rock-salt HfN (space group Fm-3m), C substituting for N, 1 in 16 by PET-MAD-S 1.6 (machine-learned potential) => substitution energy 1.07 eV